Compound; System; Method; Shortest bond length between an F atom of the adsorbate and an La atom of the surface [Å]; Shortest bond length between an Si atom of the adsorbate and an O atom of the surface [Å]; Largest change in Si–F bond distance upon adsorption [Å]
SiF4 adsorbed on bare hexagonal La2O3(0001); coverage 0.83 per nm², intact; r2SCAN+rVV10; 2.52; 1.65; 0.154